Calculated properties

AlH3 adsorbed on Ir(111) by RPBE//rev-vdW-DF2 (remark: the same calculation in rev-vdW-DF2 missed its lab check; a bond is so stretched that an adsorbate may be little more than its pieces) → E_ads (negative if bound) -3.64 eV, ΔE_form with Al(s) and H2(g) as reference states -2.34 eV
In–N bond cleavage by aqueous HCl in [In(OH)3–NH2]⁻ (a cluster model of InN in alkaline solution), 3 extra explicit H2O, [preassociated etchant] = 1 M, via initial coordination of the entering group to the metal by LC-ωPBE-D3(BJ)/SMD//B3LYP-D4 (remark: this method missed its lab check; the change with temperature is unreliable; the metal has fewer neighbors than in many solids, so may react far more easily than its film; the metal may hold too few waters; ωB97M-V's barriers on metals are below measured ones) → per-bond log10 TST rate (rate in s⁻¹) for 1 M preassociated etchant at T = 80 °C 7.2
gas-phase reaction [Zn(tBu)2]2 → 2 Zn(tBu)2 by ωB97M(2)//PBE0-D3(BJ) (remark: not checked against measurements; the dimer is a loose pair) → ΔH_diss(298 K) 35.9 kJ mol⁻¹
the gas-phase dissociation SiMe3(OEt) → SiMe3 + OEt by ωB97M-V//ωB97X-D3(BJ) (remark: not checked against measurements; a structure keeps a stray imaginary mode) → ΔE_diss(0 K) 5.06 eV
gaseous PtOCl2, name: dichlorooxoplatinum by ωB97X-D3(BJ) (remark: a ground state's spin is unsure) → harmonic frequency 1 of 6 (lowest to highest) 78 cm-1, harmonic frequency 2 of 6 (lowest to highest) 106 cm-1, harmonic frequency 3 of 6 (lowest to highest) 130 cm-1, harmonic frequency 4 of 6 (lowest to highest) 388 cm-1, harmonic frequency 5 of 6 (lowest to highest) 401 cm-1, harmonic frequency 6 of 6 (lowest to highest) 922 cm-1
TaN(001)/a-HfO2/TaN(001) (+4.8 O/nm²), Hf atom (bonded to 7 O at 2.04 to 2.38 Å and 1 N at 2.36 Å; 2.5 Å into the amorphous HfO2 from the electrode's outer plane) in a stack by LAK ΔSCF on r2SCAN geometries (remark: atoms' shifts narrowly missed their lab check; one small model of the interface; the stack has a lower, rebuilt form; a final state screened by an electron from the metal, up to 1 eV under the poorly screened one; the oxide's binding energies are probably too high) → offset of the solid's Fermi-referenced Hf 4f binding energy from the vacuum-referenced Hf 4f ionization energy of gaseous HfF4 -8.06 eV
fluorinated α-Al2O3(0001), with 10.2 F per nm², ligand transfer F* + Hhfac → hfac* + HF, which hands hfac to a top Al atom (originally bonded to 2 O and 2 F), 1.37 nm² cell by RPBE//r2SCAN+rVV10 (remark: r2SCAN+rVV10 missed its lab check on barriers; the starting site has a lower form) → intrinsic barrier from the adsorbed state 1.01 eV, energy of the transition state relative to the isolated reactants 1.12 eV, backward barrier from the adsorbed product state 0.20 eV, overall activation energy with desorption included, taken as the largest climb from any state to a later one 1.12 eV
low-density amorphous InGaZnO4 (5.24 g/cm³), In atom (bonded to 5 O; to 6 O without the defect; 2.85 Å from the defect) at interstitial H (charge -1; as a hydroxyl; nearest metals Ga at 2.5 Å, In at 2.6 Å, In at 2.9 Å, Ga at 2.9 Å and In at 3.0 Å) by HSE06 on r2SCAN geometries (remark: such values missed their lab check, which had only other elements; a learned potential made the glass; metals trap two of the electrons, and in HSE06 such forms are almost never as stable as charge +1; includes a lasting rearrangement of the glass) → ¹¹⁵In quadrupole coupling C_Q (eQV_zz/h) 159 MHz
niobium (Nb) (Im-3m), jump of one solute Mo atom into a neighboring Nb vacancy, jump vector (0.5, 0.5, 0.5) in fractional coordinates, jump length 2.86 Å by r2SCAN + a wind-force scattering model (remark: this method missed its lab check; its sign is often wrong in transition metals) → wind effective charge–resistivity product K for current along the hop direction (negative if the atom is pushed with the electrons) 126 uOhm cm
amorphous ternary oxide containing indium and zinc in a mole ratio of 1 to 1, In atom (bonded to 6 O; 3.28 Å from the defect) at interstitial H (charge -1; as H on metal; nearest metals Zn at 1.7 Å, In at 1.9 Å, Zn at 2.5 Å, Zn at 3.2 Å and In at 3.3 Å) by LAK on r2SCAN geometries (remark: such values missed their lab check, which had only other elements; a learned potential made the glass; usually not the lowest form at this charge) → ¹¹⁵In quadrupole coupling C_Q (eQV_zz/h) 146 MHz
gas-phase dissociative ionization e⁻ + Ta(OEt)2 → Ta(OEt)⁺ + OEt + 2 e⁻ by r2SCAN-D4//ωB97X-D3(BJ) (remark: not checked against measurements; a ground state's spin is unsure; a structure keeps a stray imaginary mode) → thermochemical threshold at 0 K 11.61 eV
OSiO(a) → SiO(a) + O(a) on the Si-terminated (112) face of the tetragonal polymorph of WSi2 by r2SCAN+rVV10//rev-vdW-DF2 (remark: the same calculation in rev-vdW-DF2 missed its lab check; the surface itself rearranges) → forward activation barrier from the adsorbed reactant 0.98 eV
slab model of the antipolar orthorhombic Pbca ZrO2 (100) surface (free-standing, 4 cation layers), indices based on a 10.1 × 5.3 × 5.1 Å unit cell, bare surfaces by r2SCAN+rVV10 (remark: not checked against measurements) → avg. bond length of surface O (CN = 2) 1.99 Å, average Bader charge of 2-fold coordinated surface O -1.23 e, avg. bond length of surface O (CN = 4) 2.23 Å, average Bader charge of 4-fold coordinated surface O -1.37 e
wurtzite Al0.75Sc0.25N with Ga on 8.33% of the cation sites, (0001) film at +1% biaxial strain, one quasi-random Al32Sc12Ga4N48 cell, single domain by DFT-r2SCAN (remark: the same calculation in r2SCAN+rVV10 missed its lab check) → effective thin-film piezoelectric coefficient d33,f (substrate-clamped, along the surface normal) 10.06 pm/V
beta-silicon nitride, substitutional Ge on the N site (Ge_N), charge 0, spin 1/2, on the N site with 3 Si at a mean 1.73 Å, about C3h symmetry, nucleus: Ge with 3 Si at 2.14 Å, part of the defect and with the most spin by r2SCAN on HSE06 geometries (remark: this charge is never the stable one; the isotropic part lacks core polarization) → isotropic ⁷³Ge hyperfine constant -15.8 MHz, ⁷³Ge axial hyperfine parameter b (defined by A∥ = a + 2b) -36.0 MHz
Al(CH2CHCH2)(C2H5)2(ads) → Al(CH2CHCH2)(C2H5)(ads) + C2H5(ads) on mixed-terminated (Al/Ni) NiAl(110) by rev-vdW-DF2 (remark: this method puts whole depositions too far uphill) → reaction energy E_rxn, non-interacting separate adsorbates 0.10 eV
amorphous In-Zn oxide (In:Zn = 1:2), In atom (bonded to 5 O and 1 H; to 6 O without the defect; 2.05 Å from the defect) at an O vacancy holding one H (charge +1; as H on metal; the missing O was bonded to 3 In and 1 Zn; nearest metals Zn at 2.1 Å, In at 2.1 Å, In at 2.6 Å, In at 3.1 Å and In at 3.2 Å) by HSE06 on r2SCAN geometries (remark: such values missed their lab check, which had only other elements; a learned potential made the glass) → ¹¹⁵In quadrupole coupling C_Q (eQV_zz/h) -284 MHz
α-quartz SiO2 (P3221), N on O's site next to S on O's site, charge -1, atom: N with 2 Si at 1.61 to 1.63 Å, part of the defect by r2SCAN ΔSCF (remark: such values missed their lab check) → N 1s binding energy minus that of nitrogen substituting for oxygen in charge state -1 0.18 eV, N 1s initial-state CLS vs. N_O (q = -1) 0.29 eV, core-hole screening contribution to the N 1s binding-energy shift with respect to substitutional N_O with charge -1 -0.11 eV
free-standing TiO2(100) (α-PbO2-type parent phase, Pbcn, No. 60, thickness of 8 cation layers), indices based on a 4.5 × 5.5 × 4.9 Å unit cell, bare surfaces by r2SCAN+rVV10 (remark: not checked against measurements) → avg. bond length of surface O (CN = 2) 1.82 Å, average Bader charge of 2-fold coordinated surface O -1.04 e, avg. bond length of surface O (CN = 3) 1.96 Å, average Bader charge of 3-fold coordinated surface O -1.19 e
reaction SiH4* + F* → SiH3* + HF* on Si-terminated TaSi2(10-12) by r2SCAN+rVV10//rev-vdW-DF2 (remark: the same calculation in rev-vdW-DF2 missed its lab check; the surface itself rearranges; the barrier may be far too high, as the path may not begin at the reactant's lowest pose) → activation barrier with respect to the separately adsorbed reactants 1.70 eV
h-BN, Cu dopant on a B site by DD-RSH-CAM (remark: less sure for a partly filled d or f shell; this method missed its lab check) → (+/0) defect level above the top of the valence band 1.16 eV, (+/0) defect level below the bottom of the conduction band 5.57 eV, (0/-) defect level above the top of the valence band 2.94 eV, (0/-) defect level below the bottom of the conduction band 3.79 eV, (-/2-) defect level above the top of the valence band 6.15 eV, (-/2-) defect level below the bottom of the conduction band 0.58 eV
second transition state in the aqueous cleavage of the B-O bond of B(OH)2-OPO(OH)2 (a cluster model of borophosphosilicate glass) by water (helped by H3PO4), 3 further explicit waters, etchant at 1 mol/L, associative path; at this point: H transfer by B3LYP-D4/C-PCM → B–O(leaving group) distance 1.492 Å, modulus of the imaginary frequency ω_i 386 cm-1
initially bare diamond(100), with symmetric dimers (2×1), after adsorbing 7.9 O per nm², reaction 1/2 O2(g) → O(surface), 1.01 nm² cell by RPBE//r2SCAN+rVV10 (remark: r2SCAN+rVV10 missed its lab check on metals; a rebuilt layer, which a real surface needn't reach; r2SCAN+rVV10's magnetism here may be an artefact) → coverage-averaged reaction energy, 0 → this coverage -2.38 eV, incremental reaction energy, averaged from 4.0 per nm² up to this coverage -2.20 eV
amorphous 1:1:2 indium-gallium-zinc oxide, In atom (with a share of the trapped electrons; neighbours O at 2.19, 2.22, 2.23 and 2.42 Å; nearest metal Zn at 2.85 Å; 3.47 Å from the defect) at an O vacancy holding one H (charge -1; as H on metal; the missing O was bonded to 1 In, 1 Ga and 2 Zn; nearest metals Zn at 2.0 Å, Ga at 2.0 Å, In at 2.1 Å, Zn at 2.3 Å and Zn at 3.4 Å) by HSE06 ΔSCF on r2SCAN geometries (remark: not checked against measurements; a learned potential made the glass; it may ionize in a larger cell; metals trap two of the electrons, and in HSE06 such forms are almost never as stable as charge +1; without the cell's charged background, about 0.2 eV higher per unit of positive charge) → In 3d XPS binding energy shift vs. the mean over In atoms in the defect-free film -0.63 eV